Simulation summary

Crystal  Case  Functional  Remark  Result
surface-bound CH<sub>2</sub>NH<sub>2</sub> on (210)-oriented TiSi (silicon termination, axial lengths b < c < a)  -  rev-vdW-DF2  this method missed its lab check  formation energy taking CH<sub>4</sub>(g), NH<sub>3</sub>(g) and H<sub>2</sub>(g) as reference states 0.50 eV
F on O's site in amorphous In-Ga-Zn oxide (In:Ga:Zn = 2:1:2)  at an O site originally bonded to Zn at 1.93 Å, Zn at 1.93 Å, In at 2.16 Å, In at 2.22 Å, Fermi level at the conduction band minimum, against ½F2 and ½O2  HISS  a learned potential made the glass; not checked against measurements; one site in one model; includes a lasting rearrangement of the glass  E<sub>form</sub>, charge state -1 1.07 eV
cyclo-C(CH<sub>3</sub>)CH<sub>2</sub>CH<sub>2</sub>CHCH adsorbed on Rh(211)  -  RPBE//rev-vdW-DF2  the same calculation in rev-vdW-DF2 missed its lab check  formation energy w.r.t. CH<sub>4</sub>(g) + H<sub>2</sub>(g) 5.64 eV
oxygen vacancy in amorphous In–Ga–O (In:Ga = 3:1)  mean over sites, Fermi level at the conduction band minimum, against ½O<sub>2</sub>  HSE06 (relaxed in HSE06)  a learned potential made the glass; not checked against measurements; some of its traps are shallow in r2SCAN, and may ionise in a larger cell  E<sub>form</sub>, charge state 0 3.50 eV
CN adsorbate on the mixed molybdenum/nitrogen termination of beta-Mo<sub>2</sub>N(001)  -  rev-vdW-DF2  this method missed its lab check  formation energy taking CH<sub>4</sub>(g), NH<sub>3</sub>(g) and H<sub>2</sub>(g) as reference states 1.07 eV
SiHCl adsorbed on the Si-terminated (112) surface of tetragonal MoSi<sub>2</sub>  -  r²SCAN+rVV10//rev-vdW-DF2  the same calculation in rev-vdW-DF2 missed its lab check  formation energy taking SiH<sub>4</sub>(g), HCl(g) and H<sub>2</sub>(g) as reference states -1.57 eV
SiI2OC(CH3)(CHC(CH3)(O)) adsorbed on Ru/Si-terminated CsCl-type RuSi(110)  -  optB88-vdW//rev-vdW-DF2  the same calculation in rev-vdW-DF2 missed its lab check  formation energy relative to CH<sub>4</sub>(g), H<sub>2</sub>O(g), SiH<sub>4</sub>(g), HI(g) and H<sub>2</sub>(g) 0.82 eV
an O vacancy near the interface of amorphous Al2O3 on amorphous In3GaZn2O8  0.4 Å into the amorphous Al2O3 from interface 2, at a site bonded to 2 Al + 2 Zn, Fermi level at the VBM of amorphous In3GaZn2O8, against O2 molecules  HISS  one site in one model; a lower structure may be missing; not checked against measurements  E<sub>form</sub>(q = +2) -2.18 eV